When a Zn atom (bonded to 4 O; 3.49 Å from the defect) at interstitial H (charge +1; as a hydroxyl; nearest metals Zn at 2.4 Å, Ga at 2.7 Å, Zn at 2.8 Å, Ga at 2.8 Å and Zn at 2.9 Å) in reduced-density amorphous InGaZnO₄ (ρ = 5.53 g cm⁻³) is calculated with r2SCAN (remark: such values missed their lab check; a learned potential made the glass), the C_Q(⁶⁷Zn) is 17.9 MHz and the electric field gradient asymmetry parameter is 0.47.

When Bi on Si's site next to interstitial C in diamond cubic Si (Fd-3m) (net spin 1 μB at charge 0 and 0 μB at charge -1) is calculated with DD-r²SCAN + one-dimensional multiphonon theory with HSE06 coupling (remark: other routes probably dominate; such values missed their lab check badly, and real capture can be far faster), the σn(T = 300 K) for direct multiphonon capture of an electron at a defect of charge 0 is 6.7e-17 cm².

We ran LAK on r²SCAN geometries on a Zn atom (bonded to 4 O; 3.08 Å from the defect) at interstitial H (charge -1; as a hydroxyl; nearest metals Ga at 2.4 Å, In at 2.5 Å, Ga at 2.5 Å, Zn at 2.6 Å and Zn at 2.6 Å) in amorphous In-Ga-Zn oxide (In:Ga:Zn = 5:1:6) (remark: such values missed their lab check; a learned potential made the glass; it may ionize in a larger cell; metals trap two of the electrons, and in HSE06 such forms are almost never as stable as charge +1; includes a lasting rearrangement of the glass; the sign means little, as η is near 1) and found that its C_Q(⁶⁷Zn) is 20.1 MHz.

We ran DD-PBE0 on HSE06 geometries on a manganese dopant on a lanthanum site (Mn(La)) in hexagonal La₂O₃ (P3̄m1) (charge +2, spin 1, about C3v symmetry, nucleus: Mn with 4 O at 1.68 to 1.73 Å, part of the defect and with the most spin) (remark: transition-metal guests' couplings missed their lab check; the orbital term is left out, and may be large) and found that its isotropic hyperfine constant a of ⁵⁵Mn is -98.8 MHz and its dipolar part T of the ⁵⁵Mn hyperfine interaction (A∥ = a_iso + 2T) is 46.5 MHz.

We ran r²SCAN+rVV10 on the band of the Al-F stretch of F bonded to Al and Mo (the lower in wavenumber of 2 such; 3 modes per cell) at the reacting site after the step MoF6 → MoF5* + F* on bare Al(111) (1.1 nm² cell) (remark: such values missed their lab check in r2SCAN+rVV10; the product may have lower forms) and found that its min. harmonic freq. in the band is 495 1/cm and its ω_harm (highest mode of the band) is 512 1/cm.

We ran RPBE on rescaled r²SCAN geometries on O trapped at a vacancy of Mo in MoP (P-6m2) (O next to 2 Mo and 4 P, including the vacancy's formation, O taken from H2O with release of H2, removed Mo referred to the pure element) (remark: not checked against measurements) and found that its energy of solution ΔE_sol (ZPE not included) is 4.22 eV and its ZPE-corrected solution energy (ZPE from r2SCAN) is 4.00 eV.

We ran HSE06 (partly with r²SCAN force constants) + T-matrix on the zinc interstitial (Znᵢ) in zinc blende SiC (defect charge of +2) (remark: not checked against measurements; the defect's scattering is probably a little low; a charged defect's resonance can depend on the cell's size) and found that its lowest phonon scattering resonance frequency (sharp or broad) from phase-shift analysis is 5.5 THz.

When an O atom (neighbours Ga at 1.91 Å (which has 4 O), Zn at 1.92 Å (4 O), Zn at 1.97 Å (3 O), Zn at 2.06 Å (3 O); 2.77 Å from the defect) at an O vacancy (charge 0; the missing O was bonded to 4 Zn; nearest metals Zn at 1.6 Å, Zn at 1.7 Å, Zn at 1.7 Å, Zn at 1.9 Å and Zn at 3.7 Å) in a-GaZnO (Ga:Zn = 1:5) (broadening = 1 eV, energy calibrated to expt. ZnO peak) is calculated with r²SCAN with half a core hole (remark: not checked against measurements; a learned potential made the glass), the X-ray absorption cross-section σ at O K-edge peak 1 of 2 is 1.47 Mb and the σ_abs at O K-edge peak 2 of 2 is 0.62 Mb.